{"formula": "Ga3RuY", "sg": "Pm-3m", "case": "gallium-site lead (14-fold site), 1 in 18", "xc": "HSE06", "N(E) within ~0.4 eV of E_F [states/eV per atom]": 0.308}
{"formula": "AlCoNi", "sg": "I4_1md", "case": "aluminum-site germanium (next to 2 Al, 6 Co and 4 Ni), 25% Ge", "xc": "PBEsol", "N(E) within ~0.4 eV of E_F [states/eV per atom]": 1.113, "spin polarization P close to the Fermi level [%]": -37.10, "largest on-site spin moment [Bohr magnetons]": 1.010}
{"formula": "ZrAgSn2", "sg": "P4/mmm", "xc": "PET-OMat-S (machine-learned potential)", "volume [Å³ per atom]": 21.8}
{"formula": "Bi2Cd2NaRb", "sg": "P4mm", "xc": "r2SCAN", "G_H [GPa]": 7.61, "isotropic Young's modulus in the Voigt–Reuss–Hill (VRH) scheme [GPa]": 19.90, "elastic constant C11 [GPa]": 46.00, "elastic constant C12 [GPa]": 8.86, "elastic constant C13 [GPa]": 10.33, "elastic constant C33 [GPa]": 17.85}
{"formula": "(11-20) CoNi2Pd surface", "sg": "R3m", "case": "6.4 Å film", "xc": "EAM (force field)", "E_surf [J/m^2]": 1.86}
{"formula": "A15 PdV3", "sg": "Pm-3n", "case": "vanadium-site molybdenum, 1 in 24", "xc": "HSE06", "N(E) within ~0.4 eV of E_F [states/eV per atom]": 0.860}
{"formula": "Al2Ru3Ti", "sg": "Cmmm", "xc": "PET-MAD-S 1.6 (machine-learned potential)", "G_H [GPa]": 97.60, "isotropic Young's modulus in the Voigt–Reuss–Hill (VRH) scheme [GPa]": 250.6, "ν (Hill average)": 0.284, "isotropic aggregate V_P [km/s]": 6.278, "polycrystalline transverse sound velocity [km/s]": 3.449, "elastic Debye temperature θ_D [K]": 478.8}
{"formula": "Cr4ScW", "sg": "F-43m", "case": "tungsten-site molybdenum, 25% Mo", "xc": "vdW-DF3-opt2", "N(E) within ~0.4 eV of E_F [states/eV per atom]": 0.752}